Calculated properties

At the RPBE level, W substituting for Si at the Σ9 (221)[1-10] symmetric tilt grain boundary of fluorite CoSi2 (0.79 solute atoms per nm²) (remark: not checked against measurements) shows a segregation energy from the same sort of site in bulk CoSi2 (negative if bound) (most stable site) of -0.88 eV.